Calculated properties

Within a mean-field microkinetic model on RPBE//rev-vdW-DF2 (worse than guessing on published processes), thermal ALD of TiSi2 on Si-terminated C49-TiSi2(021) (axes a < c < b) from Ti(CH3)2Cp2, then SiH2Cl2 (doses: 10 Pa for 2 s then 100 Pa for 10 s, with 5 s purges) (remark: this model missed its lab check; the model has no sink for the precursor's carbon, so any that stays limits growth; some by-products' volatility is assumed; no growth of TiSi2; that may be false, as this functional puts deposition too far uphill) is found to have a net growth per cycle of silicon at a deposition temperature of 100 °C of 0.00 atoms/nm², a net growth per cycle of titanium at a deposition temperature of 100 °C of 0.00 atoms/nm², a net growth per cycle of silicon at a deposition temperature of 200 °C of 0.00 atoms/nm², a net growth per cycle of titanium at a deposition temperature of 200 °C of 0.00 atoms/nm², a net growth per cycle of silicon at a deposition temperature of 300 °C of 0.00 atoms/nm² and a net growth per cycle of titanium at a deposition temperature of 300 °C of 0.00 atoms/nm². thermal ALD of ZrSi2 on Si-terminated ZrSi2(021) (axes c < a < b) from Zr(CH3O)(MeCp)2(CH3), then Si2Cl6, then H2 (doses: 10 Pa for 2 s then 100 Pa for 10 s then 100 Pa for 10 s, with 5 s purges) was studied in a mean-field microkinetic model on optB88-vdW//rev-vdW-DF2 (worse than guessing on published processes) (remark: this model missed its lab check; the model has no sink for the precursor's carbon, so any that stays limits growth; saturation is unsure, as dense layers rebuild the surface; no growth of ZrSi2, with solid ZrO2 favoured; that may be false, as this functional puts deposition too far uphill; not yet steady), where its net growth per cycle of silicon at a deposition temperature of 300 °C equals 0.00 atoms/nm² and its net growth per cycle of zirconium at a deposition temperature of 300 °C equals -0.0051 atoms/nm².